Calculated properties

At the RPBE level, substitutional platinum on the silicon site (Pt_Si) in NiSi (space group No. 62) (remark: not checked against measurements) shows a defect formation energy relative to the lowest-energy Pt site at the Ni-rich limit where a native defect becomes spontaneous of 0.23 eV, a defect formation energy relative to the lowest-energy Pt site at the Si-rich limit where a native defect becomes spontaneous of 3.98 eV and a formation energy relative to the most stable Pt site, at the midpoint of the chemical potential range of 2.11 eV.

At the DFT (PBEsol) level, substitutional platinum on the silicon site (Pt_Si) in Ni2Si (space group No. 62) (remark: not checked against measurements) shows a defect formation energy relative to the lowest-energy Pt site at the Ni-rich limit where a native defect becomes spontaneous of 0.17 eV, a defect formation energy relative to the lowest-energy Pt site at the Si-rich limit where a native defect becomes spontaneous of 3.44 eV and a formation energy relative to the most stable Pt site, at the midpoint of the chemical potential range of 1.81 eV.

At the r2SCAN meta-GGA level, substitutional platinum on the silicon site (Pt_Si) in MoSi2 (space group No. 139) (remark: not checked against measurements) shows a defect formation energy relative to the lowest-energy Pt site at the Mo-rich limit where a native defect becomes spontaneous of 0.00 eV, a defect formation energy relative to the lowest-energy Pt site at the Si-rich limit where a native defect becomes spontaneous of 5.39 eV and a formation energy relative to the most stable Pt site, at the midpoint of the chemical potential range of 0.96 eV.

According to RPBE, off-center Pt_Ti in TiSi2 (space group No. 63) (remark: not checked against measurements) has a defect formation energy relative to the lowest-energy Pt site at the Ti-rich limit where a native defect becomes spontaneous of 3.54 eV, a defect formation energy relative to the lowest-energy Pt site at the Si-rich limit where a native defect becomes spontaneous of 0.26 eV and a formation energy relative to the most stable Pt site, at the midpoint of the chemical potential range of 1.90 eV.